Simulation summary

1. Ag$_{5}$H$_{2}$F$_{12}$ in P2$_{1}$/c, monoclinic: r²SCAN (remark: the magnetic order is undecided) largest atomic moment 0.53 μB, magnetisation 0.05 T
2. Pd$_{5}$CoSe$_{4}$ in I222, orthorhombic: r²SCAN (remark: the magnetic order is undecided) largest atomic moment 1.41 μB, magnetisation 0.00 T, size of the spin polarisation at Fermi level 0.00 %, lead of parallel spins over the best other order -4 meV per magnetic atom
3. VSbP in Immm: r²SCAN+rVV10 largest atomic moment 0.57 μB, magnetisation 0.00 T, size of the spin polarisation at Fermi level 0.00 %, lead of parallel spins over the best other order -11 meV per magnetic atom
4. La$_{2}$NiO$_{5}$ in Cc, monoclinic: r²SCAN+U largest atomic moment 1.63 μB, magnetisation 0.00 T, lead of parallel spins over the best other order -97 meV per magnetic atom
5. SrLaFeReO6 in P4/mmm: r²SCAN+U largest atomic moment 3.85 μB, magnetisation 0.00 T, lead of parallel spins over the best other order -324 meV per magnetic atom
6. CuCd4O5 in C2/c: r²SCAN+U largest atomic moment 0.63 μB, magnetisation 0.00 T, lead of parallel spins over the best other order -7 meV per magnetic atom
7. IrHfPtO$_{6}$ in Pmn2$_{1}$, orthorhombic: r²SCAN (remark: the magnetic order is undecided) largest atomic moment 0.27 μB, magnetisation 0.02 T, size of the spin polarisation at Fermi level 5 %, lead of parallel spins over the best other order -2 meV per magnetic atom
8. Al$_{2}$NbTi$_{2}$ in Pmn2$_{1}$, orthorhombic: r²SCAN largest atomic moment 0.43 μB, magnetisation 0.00 T, size of the spin polarisation at Fermi level 0.00 %, lead of parallel spins over the best other order -5 meV per magnetic atom
9. Cu$_{2}$SrF$_{6}$ in C2/m, monoclinic: r²SCAN largest atomic moment 0.75 μB, magnetisation 0.00 T, lead of parallel spins over the best other order -19 meV per magnetic atom
10. Ga$_{4}$Fe$_{2}$Mg$_{3}$Te$_{12}$ in I$\bar{4}$2m, tetragonal: r²SCAN+rVV10 largest atomic moment 3.43 μB, magnetisation 0.00 T, lead of parallel spins over the best other order -392 meV per magnetic atom
11. Cu3SF in P1: r²SCAN+rVV10 largest atomic moment 0.74 μB, magnetisation 0.00 T, size of the spin polarisation at Fermi level 0.00 %, lead of parallel spins over the best other order -11 meV per magnetic atom
12. Cu2O(O2) in P2/c: r²SCAN+U largest atomic moment 0.62 μB, magnetisation 0.00 T, lead of parallel spins over the best other order -55 meV per magnetic atom
13. β-FeBiO$_{3}$: r²SCAN+U largest atomic moment 3.95 μB, magnetisation 0.00 T, lead of parallel spins over the best other order -197 meV per magnetic atom [measured: FeBiO3 (R3c): ordered moment = 3.8 μB (for Fe, approximate), saturation magnetisation = 0.0013 T (298 K, approximate, epitaxial film of an antiferromagnet)]
14. MoGa$_{2}$BaS$_{6}$ in P6$_{3}$/mcm, hexagonal: r²SCAN (remark: the magnetic order is undecided) largest atomic moment 1.22 μB, magnetisation 0.00 T, size of the spin polarisation at Fermi level 0.00 %
15. Zr$_{3}$MnN$_{5}$ in P2/m, monoclinic: r²SCAN largest atomic moment 3.10 μB, magnetisation 0.00 T, lead of parallel spins over the best other order -19.1 meV per magnetic atom
16. Ni$_{24}$Co$_{3}$Ge$_{5}$ in Pm$\bar{3}$m, cubic: r²SCAN largest atomic moment 2.13 μB, magnetisation 0.53 T, size of the spin polarisation at Fermi level 64 %, lead of parallel spins over the best other order 25 meV per magnetic atom
17. MoMn$_{2}$O$_{6}$ in P312, trigonal: r²SCAN+U largest atomic moment 4.20 μB, magnetisation 0.24 T, lead of parallel spins over the best other order -9 meV per magnetic atom
18. CrNbRuSe6 in Cm: r²SCAN+rVV10 (remark: the magnetic order is undecided) largest atomic moment 2.69 μB, magnetisation 0.00 T, size of the spin polarisation at Fermi level 0.00 %, lead of parallel spins over the best other order -4 meV per magnetic atom
19. Rh$_{3}$CrO$_{6}$ in P2$_{1}$/c, monoclinic: HSE06 largest atomic moment 2.44 μB, magnetisation 0.00 T, lead of parallel spins over the best other order -6 meV per magnetic atom
20. VCu$_{2}$O$_{5}$ in C2/c, monoclinic: r²SCAN largest atomic moment 0.55 μB, magnetisation 0.00 T, lead of parallel spins over the best other order -41 meV per magnetic atom
21. AlNi$_{2}$BiO$_{6}$ in Pca2$_{1}$, orthorhombic: r²SCAN+U+rVV10 largest atomic moment 1.28 μB, magnetisation 0.23 T, lead of parallel spins over the best other order 2.8 meV per magnetic atom
22. Co$_{4}$CaSrP$_{4}$ in P4/mmm, tetragonal: r²SCAN (remark: the magnetic order is undecided) largest atomic moment 0.68 μB, magnetisation 0.20 T, size of the spin polarisation at Fermi level 23 %, lead of parallel spins over the best other order 1 meV per magnetic atom
23. NiNb$_{2}$Ba in P4bm, tetragonal: r²SCAN (remark: the magnetic order is undecided) largest atomic moment 0.12 μB, magnetisation 0.00 T, size of the spin polarisation at Fermi level 3 %
24. CoLa$_{2}$N$_{2}$ in I4/mmm, tetragonal: r²SCAN (remark: the magnetic order is undecided) largest atomic moment 1.50 μB, magnetisation 0.00 T, size of the spin polarisation at Fermi level 0.00 %, lead of parallel spins over the best other order -1.1 meV per magnetic atom